DFT results

| Compound | Case | Method | Remark | Result |
|---|---|---|---|---|
| iodine-doped ZnSe (F-43m) with a dopant concentration of 3.4×10²⁰ atoms/cm³ (1.56% of the selenium replaced) | neutral dopants on a regular lattice, r2SCAN cell of the dopant-free crystal, SOC off | TASK on r2SCAN geometries | not checked against measurements | band velocity relative to the undoped band's (corrected for the array's band folding, at the Fermi surface) 1; spectral weight kept by the unfolded band (at the Fermi surface) 98 %; share of the band on I (at the Fermi surface) 0.6 %; share of the band on the replaced atom before doping (at the Fermi surface) 0.8 % |
| amorphous InGaZnO_x (In/Ga/Zn molar ratio 4/2/3) | In atom (with a share of the trapped electrons; neighbours O at 2.15, 2.16 and 2.20 Å; nearest metal In at 2.88 Å; 2.01 Å from the defect) at an O vacancy with one H 2.8 Å away (charge -1; as H on metal; the missing O was bonded to 3 In; the metals nearest to the vacant site are In at 1.9 Å, In at 2.0 Å, In at 2.5 Å, In at 3.1 Å and In at 3.2 Å) | HSE06 ΔSCF on r2SCAN geometries | not checked against measurements; a learned potential made the glass; metals trap two of the electrons, and in HSE06 such forms are almost never as stable as charge +1; without the cell's charged background, about 0.2 eV higher per unit of positive charge | core-level In 3d binding-energy shift (relative to its element's mean in the defect-free film) -0.28 eV |
| anatase titanium dioxide | Cr replacing Ti, charge +1, spin 1/2, about Cs symmetry, nucleus: Ti with 6 O at 1.87 to 2.02 Å, 3.0 Å from the atom with the most spin, mean of 2 alike | r2SCAN on HSE06 geometries | not checked against measurements | quadrupole coupling eQVzz/h of ⁴⁷Ti 10.9 MHz |
| reaction Ru(CH2CHCHCH2)(PhEt)* → Ru(CH2CHCHCH)(PhEt)* + H* on Ru(10-15) precovered with 5.9 NH per nm² | 1.69 nm² cell, PhEt: ethylbenzene | RPBE//rev-vdW-DF2 | the layer rearranges into a higher form than its reference, and a lower one may exist; the search may have missed a lower arrangement of the layer | energy of the transition state relative to the gas-phase reactant 1.03 eV |
| additional C atom in a-W64B20N16 | cell average, transition state limiting the easiest long-range path | r2SCAN | a learned potential made the glass | distance from C to the nearest host atom 1.73 Å; coordination number of C 4.7 |
| amorphous In-Ga mixed oxide with a molar In-to-Ga ratio of 3:1 | O atom (bonded to 3 In; 3.92 Å from the defect) at interstitial H (charge -1; as H on metal; nearest metals In at 1.8 Å, In at 1.9 Å, In at 2.9 Å, In at 3.2 Å and In at 3.3 Å) | LAK on r2SCAN geometries | such values missed their lab check; a learned potential made the glass; usually not the lowest form at this charge | quadrupole coupling C_Q of ¹⁷O 4.52 MHz |
| amorphous InGaZnO_x (In/Ga/Zn molar ratio 4/1/1) | In atom (bonded to 5 O; to 6 O without the defect; 2.55 Å from the defect) at an O vacancy (charge +2; the missing O was bonded to 3 In and 2 Zn; nearest metals In at 2.3 Å, Zn at 2.5 Å, In at 2.5 Å, Zn at 2.5 Å and In at 2.6 Å) | LAK on r2SCAN geometries | such values missed their lab check, which had only other elements; a learned potential made the glass; includes a lasting rearrangement of the glass | quadrupole coupling C_Q of ¹¹⁵In 213 MHz |
| amorphous SiO2 on amorphous InGaZnO4 | O vacancy with added Cl (charge +1; 2.5 Å into the amorphous InGaZnO4 from the interface; nearest its centre are Cl at 0.0 Å, Zn at 2.4 Å and Ga at 2.7 Å) in a stack | PBEsol on HSE06 geometries | atoms' shifts narrowly missed their lab check; one small model of the interface; includes a wider rearrangement of the stack | initial-state O 1s binding-energy shift caused by the defect (one atom 3.0 Å from the defect's centre, the higher in value of 2 sorts there) 0.42 eV; initial-state O 1s binding-energy shift caused by the defect (one atom 3.2 Å from the defect's centre) 0.36 eV; initial-state O 1s binding-energy shift caused by the defect (mean over 2 atoms 3.3 Å from the defect's centre, the lower in value of 2 sorts there) 0.06 eV; initial-state O 1s binding-energy shift caused by the defect (mean over 2 atoms 3.3 Å from the defect's centre, the higher in value of 2 sorts there) 0.41 eV; initial-state O 1s binding-energy shift caused by the defect (one atom 3.4 Å from the defect's centre) 0.21 eV; initial-state O 1s binding-energy shift caused by the defect (one atom 3.5 Å from the defect's centre) 0.07 eV |